the MgAg₃Ga₃(101̄1) surface (space group R3̄) (12.2 Å thin film) was studied in HSE06, where its E_vac − EF equals 4.11 eV.
Within LDA, a neutral As self-interstitial in Sc₄PAsSb₂ (space group P2/m) (32-atom cell, chemical potentials of the pure elements) (remark: doubtful: it includes the strain energy of another functional's geometry) is found to have an E_form of 1.41 eV.
Within mTASK, BaHfP₂ (space group R3̄m) is found to have a D(E) averaged from about 0.2 eV below to about 0.2 eV above EF of 0.040 states/eV per atom.
Within optB86b-vdW, In at the Cd position (site 3 of 6) in Cd₃SSe₂ (space group P3m1) (1 out of 18) (remark: doubtful: the moment doesn't fit the electron count, so bands are partly filled on this k-mesh) is found to have a total magnetic moment per cell of 0.555 μB and a largest local spin magnetic moment μ_spin of 0.057 μB.
Within PBEsol, RuCo2Al3 (space group P4/mmm) is found to have an average volume per atom of 12.0 Å³ per atom.
the TiIrP(101̄0) surface (space group P6̄2m) (5.4 Å thin film) was studied in vdW-DF2 (remark: doubtful: it includes the strain energy of another functional's geometry), where its surface formation energy equals 1.51 J m-2.
Within SOGGA, an ultrathin sheet of TaSn₂PtSe₈ (space group Pm) (1-layer) is found to have a calculated Eg of 0.00 eV.
Within r²SCAN, the CoAu₂Zn₅(100) surface (space group I4/mmm) (3.9 Å thin film) is found to have a surface formation energy of 1.04 J m-2.
PtPdAgAl (space group P4mm) was studied in r²SCAN, where its a equals 2.900 Å and its cell parameter along the c axis equals 7.192 Å.
InCu3O2 (space group Ibam) was studied in LDA (remark: doubtful: it includes the strain energy of another functional's geometry), where its formation energy per atom equals -0.48 eV/atom.
Within HSE06, ReFe (space group Pmma) is found to have a calculated Eg of 0.00 eV.
Within HSE06, neutral interstitial H in W₃Ge (space group Pm3̄n) (32-atom supercell, W-rich conditions) (remark: doubtful: it includes the strain energy of another functional's geometry) is found to have an E_form of 1.36 eV.
A neutral Pt-on-In antisite in V₆PtIn (space group Pm3̄) (32-atom cell, chemical potentials of the pure elements) was studied in PBEsol, where its E_form equals -2.29 eV.
RbCuZnS2 (space group Cmme) was studied in PET-MAD-S 1.6 (machine-learned potential), where its formation energy per atom equals -0.95 eV/atom.
Within r²SCAN, P at the Te position (site 2 of 2) in RbTe (space group P6̄2m) (1 out of 18) (remark: doubtful: the moment doesn't fit the electron count, so bands are partly filled on this k-mesh) is found to have a total magnetic moment per cell of 2 μB and a largest local spin magnetic moment μ_spin of 0.718 μB.
Within mBEEF, a substitutional Sb dopant in Cu (1 out of 27) (remark: doubtful) is found to have a D(E) averaged from about 0.4 eV below to about 0.4 eV above EF of 0.313 states/eV per atom.